DFT results

BiScTe3, sheet
functional: DFT-PBEsol
mean NN distance: 2.832 Å
vertical distance between the top and bottom atoms: 4.376 Å
a: 4.145 Å
b lattice parameter: 23.80 Å
mean distance between the Sc site and its first-shell neighbors: 2.848 Å

NbSSe [#160], fixed MoSSe cell
functional: PBE+D3(BJ)
mean NN distance: 2.478 Å
mean Nb-site bond distance (CN = 6): 2.502 Å

Cs2AgBiCl6 [Fm-3m], on the lattice of Cs2AgInCl6
functional: DFT-PBEsol
mean NN distance: 2.782 Å
mean Bi-site bond distance (CN = 6): 2.644 Å

Ga4AlP5 [#8], +2% equibiaxial strain in (001), other strain components zero
functional: DFT-PBE
mean NN distance: 2.405 Å
distance from gallium to the closest atom in its first coordination shell: 2.404 Å
longest Ga bond length in the first coordination shell: 2.427 Å

NbBi [I41md], +1.6% biaxial strain in the (001) plane, other dimensions held
functional: DFT-PBE
mean NN distance: 2.918 Å
distance from niobium to the closest atom in its first coordination shell: 2.918 Å
longest Nb bond length in the first coordination shell: 2.934 Å

W3MoGeSi7 [I4mm], +3% biaxial strain in the (110) plane, other dimensions held
functional: DFT-PBE
mean NN distance: 2.660 Å
distance from silicon to the closest atom in its first coordination shell: 2.638 Å
longest Si bond length in the first coordination shell: 2.811 Å

LaFe2P2 [I4/mmm], +1.6% biaxial strain in the (001) plane, other dimensions held
functional: DFT-PBE
mean NN distance: 2.417 Å
distance from lanthanum to the closest atom in its first coordination shell: 3.198 Å
longest La bond length in the first coordination shell: 3.348 Å

In3GaSe3S [#156], +2% equibiaxial strain in (0001), other strain components zero
functional: r²SCAN+D3(BJ)
mean NN distance: 2.589 Å
distance from indium to the closest atom in its first coordination shell: 2.552 Å
longest In bond length in the first coordination shell: 2.797 Å